According to r2SCAN+rVV10, a loss peak (mostly the antisymmetric deformation of CH3 bonded to Si) in the infrared difference spectrum (after less before, reacting groups only, field normal to the surface, 20 cm-1 line width) of the step O-SiMe3* + AlMe3 → O-AlMe2* + SiMe4 (earlier: SiMe3(NMe2) binds at O-H and loses NMe2 as HNMe2) on Q³ α-cristobalite SiO2(101) surface (4.9 SiOH nm⁻²) (1.6 nm² surface cell) (remark: not checked against measurements; the product may have lower forms) has an IR intensity loss per cell (equivalent single line of the same peak height) of 5.8 km/mol. According to transition-state theory on rev-vdW-DF2, an isolated N adatom on the bare RuO2(110) surface (remark: the same calculation in r2SCAN+rVV10 missed its lab check on barriers; the search for paths was incomplete; the adatom is metastable, as it's lower once it enters or rearranges the surface; a saddle lies slightly off the traced path) has an adatom hop rate per path along the second-easiest diffusion direction at 25 °C of 7.7e-10 s⁻¹, an adatom hop rate per path along the second-easiest diffusion direction at 100 °C of 1.8e-05 s⁻¹, an adatom hop rate per path along the second-easiest diffusion direction at 250 °C of 1.8 s⁻¹ and an adatom hop rate per path along the second-easiest diffusion direction at 400 °C of 1000 s⁻¹. According to PBEsol ΔSCF on r2SCAN+rVV10 geometries, a surface Co atom (bonded to 9 Co, and to N of the adsorbate; 0.2 Å above the adsorbate-free surface's top heavy atom) beside intact adsorbed N2 on bare Co(0001) (coverage 1.19 per nm²) (remark: about the mean of a spin-split line) has a Co 2p3/2 relative binding energy (substrate line set to zero) of 0.02 eV. At the r2SCAN molecular dynamics level, one impact of a neutral 50 eV Ar atom on fluorinated monoclinic HfO2(-111), with 18.3 F per nm², after adding 6.1 HF per nm² (normal impact, aimed 0.1 Å from the top Hf atom, perpendicular distances of the path 1.11 Å to F 1.6 Å above the top and 1.72 Å to F 1.2 Å above the top, slab temperature 0 K, depth zero at the host's highest atom, positive into the slab, negative above) (remark: the total energy wasn't well conserved; one trajectory, not a mean) shows a potential energy change at 27.4 fs of 24.15 eV, a potential energy change at 37.3 fs of 11.29 eV, a potential energy change at 46 fs of 11.67 eV, a potential energy change at 54.6 fs of 10.54 eV, a potential energy change at 62.9 fs of 11.54 eV and a potential energy change at 103.2 fs of 18.69 eV. At the LAK with a full core hole on r2SCAN geometries level, an O atom (neighbours In at 2.05 Å (which has 6 O), In at 2.09 Å (5 O), In at 2.13 Å (6 O), In at 2.45 Å (6 O)) in amorphous indium-zinc oxide (2:1 In:Zn) (non-defective cell, melt-quench realization 3, spectrum broadened by 1 eV, photon energies calibrated using the experimental ZnO peak) (remark: not checked against measurements; a learned potential made the glass) shows an O K-edge XANES peak height (absolute cross section, peak 1 of 3) of 0.98 Mb, an O K-edge absorption cross section at the 2nd of 3 peaks of 0.72 Mb and an absolute height of the 3rd of 3 oxygen K-edge absorption peaks of 0.86 Mb. At the PBEsol level, the band of the twist of NH2 bonded to Hf and Si (the higher in wavenumber of 2 such; one mode per cell) at the reacting site after the step N-H* + N-HfCl3* → (N)2HfCl2* + HCl (earlier: HfCl4 binds at N-H and loses Cl as HCl) on β-Si3N4(0001) with 6.0 NH2 and 6.0 NH per nm² (1.5 nm² cell) (remark: not checked against measurements; another conformer than in r2SCAN+rVV10; the product may have lower forms; rough, from few k-points) shows an infrared band strength per cell, summed over the two in-plane axes of 130 km/mol. According to binary-encounter-Bethe (BEB) theory on G0W0 levels//ωB97X-D3(BJ), gaseous CdF2 (name: cadmium difluoride) (remark: not checked against measurements) has an electron impact energy at maximum σ_ion of 112 eV. According to ωB97M-V/SMD//B3LYP-D4, the first transition state in the aqueous cleavage of the Si-C bond of Si(OSiH3)2(OH)-CH3 (a cluster model of a low-k organosilicate) by two HF (3 further explicit waters, etchant at 1 mol/L, its parts already together, associative path; at this point: Si-F forms and H transfer) has a Wiberg bond index of the Si–C bond to the leaving group of 0.80, an intrinsic atomic orbital (IAO) charge on the Si center of 1.80 e, a q_IAO(leaving C) of -0.91 e and a bond order (Wiberg) of the nascent Si–F bond of 0.23. At the r2SCAN level, a Si vacancy with added H near the interface of nitrided SiO2 on 4H-SiC(11-20) (interface 1, 2.2 Å inside the 4H-SiC) (remark: one site in one model; the same calculation in HSE06 missed its lab check) shows an E(-1/-2) − EV in terms of the 4H-SiC valence band edge of 1.90 eV and an E(-2/-3) − EV in terms of the 4H-SiC valence band edge of 2.47 eV. According to optB88-vdW//rev-vdW-DF2, cyclo[CH(SiCl3)CHCHCHCH] adsorbed on Si/Ti-terminated Ti5Si3(0001) (remark: the same calculation in rev-vdW-DF2 missed its lab check on binding energies; the program warned about an electronic state) has a ΔG_ads (harmonic approximation, 200 °C, 10 Pa) of -0.75 eV, a ΔG_ads (harmonic approximation, 300 °C, 10 Pa) of -0.45 eV and a ΔG_ads (harmonic approximation, 400 °C, 10 Pa) of -0.15 eV. At the r2SCAN+rVV10//rev-vdW-DF2 level, the reaction Ir(MeCp)(cod)(g) + 9/2 CH3OH(g) → Ir(s) + 7 C2H4(g) + 9/2 HCHO(g) (cod: 1,5-cyclooctadiene) (remark: this method missed its lab check, putting depositions too far uphill) shows an electronic reaction energy ΔEr of 7.71 eV, a ΔG_rxn (200 °C, each gas at 1 bar) of 1.97 eV, a ΔG_rxn (300 °C, each gas at 1 bar) of 0.95 eV and a ΔG_rxn (400 °C, each gas at 1 bar) of -0.06 eV. At the r2SCAN on HSE06 geometries level, a V_Zr center in zircon-type ZrSiO4 (charge -1, spin 1/2, about C1 symmetry, nucleus: Si with 4 O at 1.61 to 1.70 Å, 1.7 Å from the atom with the most spin) (remark: this charge is never the stable one; the state is in doubt; the isotropic part lacks core polarization) shows a ²⁹Si isotropic hf coupling (Axx + Ayy + Azz)/3 of 33.5 MHz and a ²⁹Si anisotropic hyperfine parameter b (with A∥ = a + 2b) of -0.87 MHz. According to r2SCAN with HSE06 band edges + a polaron self-interaction correction, K on Al's site in Al8SbAs7 in F-43m (an ordered alloy, on the 16e site with 4 As neighbours at a mean 2.48 Å, in the growth that favours it most, with chemical potentials relative to the elements of -1.19 eV for K and -0.47 eV for Al) (remark: not converged with the cell's size; not checked against measurements) has a formation energy at the VBM for charge state -1 of 4.64 eV and a ΔHf (EF = E_VBM + Eg/2) of 3.81 eV. At the HSE06 level, the (Se_Si–O_i) defect complex in Si (most stable geometry for each charge state) shows a lowest principal value of the elastic dipole tensor for q = +2, EF = E_VBM (positive = expansive) of 5.3 eV, an intermediate principal value of the elastic dipole tensor (positive = expansive) for charge state +2, Fermi level at the VBM of 6.0 eV and a largest principal value of the elastic dipole tensor in charge state +2 with the Fermi level at the VBM (positive for lattice expansion) of 19.7 eV. According to r2SCAN, an O atom (of a hydroxyl; neighbours Ga at 1.85 Å (which has 4 O), Zn at 2.13 Å (5 O); H at 0.981 Å; 0.98 Å from the defect) at interstitial H (charge -1; as a hydroxyl; nearest metals Ga at 2.3 Å, Ga at 2.5 Å, Ga at 2.6 Å, Zn at 2.7 Å and Ga at 2.9 Å) in amorphous Ga-Zn oxide (Ga:Zn = 5:1) (remark: not checked against measurements; a learned potential made the glass; metals trap two of the electrons; without the cell's charged background, about 0.2 eV higher per unit of positive charge; with the core hole its sign may differ) has an initial-state ΔBE(O 1s) vs. the O mean in the defect-free film of 0.23 eV and an initial-state ΔBE(O 1s) vs. the same atom without the defect of -0.20 eV. At the r2SCAN ΔSCF level, an O atom (neighbours Ga at 1.85 Å (which has 5 O), Zn at 2.15 Å (4 O), In at 2.23 Å (6 O), In at 2.25 Å (5 O); 2.44 Å from the defect) at an O vacancy (charge +2; the missing O was bonded to 2 In and 1 Ga; nearest metals Ga at 2.3 Å, In at 2.5 Å, Zn at 2.6 Å, In at 2.9 Å and Zn at 3.2 Å) in amorphous InGaZnO4 (cooled at 3 K/ps) (remark: not checked against measurements; a learned potential made the glass; includes a lasting rearrangement of the glass; without the cell's charged background, about 0.2 eV higher per unit of positive charge) shows an oxygen 1s core-level binding energy minus its mean value in the film without defects of 0.35 eV. According to B3LYP-D4/C-PCM with no outer waters, aqueous [Pt(C3H4N2)(OH)4(H2O)] (octahedral, singlet, ligand bound by 1 ring N, protonated at ring N; ligand, in any protonation state: imidazole) has a bond length d(Pt–N) to the ligand's ring donor atom of 2.043 Å, a smallest Pt–O bond length to a hydroxido ligand of 1.967 Å, a longest Pt–O(hydroxo) distance of 2.018 Å and a Pt–OH2 bond length of 2.110 Å. According to harmonic transition-state theory on optB88-vdW//rev-vdW-DF2, the reaction MoCp(CO)2(NO)* → MoCp(CO)2* + NO* on Mo(110) precovered with 4.6 NH per nm² (1.75 nm² cell) (remark: the same calculation in rev-vdW-DF2 missed its lab check on clean surfaces' barriers; an adsorbed state may be short-lived; the saddle has no imaginary mode on a rigid slab; a lower path, on which other bonds change too, may exist; may be too fast, as any rise to the separated fragments isn't counted) has a 200 °C forward rate constant, log10(k/s⁻¹) of 4.1, a 300 °C forward rate constant, log10(k/s⁻¹) of 5.6 and a 400 °C forward rate constant, log10(k/s⁻¹) of 6.6. According to optB86b-vdW on r2SCAN geometries, a Cr_Ti center in AlTiN2 in I4_1/amd (atomically ordered alloy) (remark: not checked against measurements) has a solution energy of Cr relative to bulk Cr and bulk Ti of 2.31 eV. According to r2SCAN+rVV10//rev-vdW-DF2, CoCp2 adsorbed on Co/Si-terminated CoSi(100) precovered with 5.1 CH3 per nm² (supercell area of 1.56 nm²) (remark: the same calculation in rev-vdW-DF2 missed its lab check on clean surfaces; the slab's lower magnetic state isn't used) has an adsorption energy ΔE_ads (exothermic negative) of -0.64 eV. According to r2SCAN, the (Al_Hf–W_Hf) defect complex in ZrHfO4 in Pc (ordered alloy, ground-state structure in each charge state) (remark: not checked against measurements) has a lowest principal value of the elastic dipole tensor for q = +1, EF = E_VBM (positive = expansive) of -16.4 eV, an intermediate principal value of the elastic dipole tensor (positive = expansive) for charge state +1, Fermi level at the VBM of -14.0 eV and a largest principal value of the elastic dipole tensor in charge state +1 with the Fermi level at the VBM (positive for lattice expansion) of 0.2 eV. According to r2SCAN, a periodically ordered alloy containing 1 Al_Ti per 8 Ti lattice sites in TiN in Fm-3m (neutral Ti7AlN8 cell of symmetry Fm-3m, in tension along [100], other stresses relaxed) has an Al-N bond length (most elongated bond of this type) under a tensile strain of 12.5% of 2.369 Å, an Al-N bond length (most elongated bond of this type) under a tensile strain of 15% of 2.437 Å, an Al-N bond length (most elongated bond of this type) under a tensile strain of 17.5% of 2.513 Å and an Al-N bond length (most elongated bond of this type) under a tensile strain of 20% of 2.580 Å. According to HSE06 on r2SCAN geometries, an O atom (bonded to 4 In; 2.58 Å from the defect) at an O vacancy holding one H (charge +1; as H on metal; the missing O was bonded to 3 In and 1 Ga; nearest metals In at 2.2 Å, In at 2.2 Å, In at 2.2 Å, Ga at 2.3 Å and Ga at 4.0 Å) in amorphous indium-gallium oxide (2:1 In:Ga) (remark: such values missed their lab check; a learned potential made the glass) has a ¹⁷O NMR quadrupolar coupling parameter C_Q of 1.06 MHz. According to r2SCAN+rVV10, Al replacing one Ge atom in isolated 1L puckered GeSe (remark: such values missed their lab check) has a (+1/0) charge transition level above the VBM of 0.39 eV, a (+1/0) charge transition level below the CBM of 1.22 eV, a charge-state transition energy E(+1/0) on the absolute vacuum scale of -4.60 eV, a (0/-1) charge transition level above the VBM of 1.10 eV, a (0/-1) charge transition level below the CBM of 0.51 eV and a charge-state transition energy E(0/-1) on the absolute vacuum scale of -3.89 eV.